Compound  Symmetry  Functional  Remark  Highest optical phonon frequency at Γ [cm-1]
ordered GeS$_{0.5}$Se$_{0.5}$  R$\bar{3}$m  GGA-PBE  without LO-TO splitting  191
W3Hf2Si10  C2/m  PET-OMat-S (machine-learned potential)  without LO-TO splitting  377